Calculated properties

Crystal, Symmetry, Method, Result
Pt₃S₂Se₂Te₂, Cm, PBEsol, Debye characteristic temperature from elastic data 238.1 K
Ag₂Te₂S, C2/m, PBEsol, calculated energy gap 0.00 eV